Calculated properties

r²SCAN+rVV10 run on tetragonal ZnAu2I4 [I-42m] finished: conduction-band density-of-states effective mass = 0.19 m0, 300 K effective density of conduction-band states N_C = 2.2e+18 per cm³, energy of the next conduction band above the lowest one = 1.52 eV, hole effective mass = 0.79 m0, DOS effective mass m*_DOS (holes) = 1.3 m0, N_V (300 K) = 3.8e+19 per cm³